* A-type lanthanum(III) oxide, defect pair of aluminum incorporated on the lanthanum sublattice and an oxygen vacancy, charge +1, spin 1/2, on the O site with 6 La at a mean 2.73 Å, about Cs symmetry, nucleus: La with 6 O at 2.34 to 2.70 Å, with the most spin: DFT-HSE06 (remark: the isotropic part lacks core polarization) ¹³⁹La Fermi contact hyperfine coupling 233 MHz, b(¹³⁹La) (A∥ = a_iso + 2b) 30.2 MHz
* wurtzite aluminium nitride, defect pair of hafnium incorporated on the aluminum sublattice and scandium incorporated on the aluminum sublattice, charge -1, spin 1, about Cs symmetry, nucleus: N with 3 Al at 1.86 to 1.87 Å, 1 Sc at 2.13 Å and 1 Hf at 2.79 Å, 2.79 Å from the atom with the most spin: DFT-HSE06 atomic p spin population ρ_p (PAW sphere) 0.009 electrons
* the gas-phase dissociation Nb(iPr)Cl4⁻ → NbCl4⁻ + iPr: ωB97M-V//ωB97X-D3(BJ) (remark: not checked against measurements) ΔE of dissociation at 0 K 1.53 eV
* rock-salt magnesium monoxide, zirconium incorporated on the magnesium sublattice, net charge +1, 1 unpaired e⁻, 1E20 defects/cc, free-carrier scattering omitted: r²SCAN + T-matrix and Boltzmann transport (remark: this method missed its lab check on dopants that give free carriers; the defect's scattering is probably a little low; leaves out scattering by the defect's spin or reorientation) lattice thermal conductivity (LTC) at T = 200 K 55.7 W m-1 K-1, lattice thermal conductivity (LTC) at T = 400 K 29.8 W m-1 K-1, lattice thermal conductivity (LTC) at T = 600 K 20.0 W m-1 K-1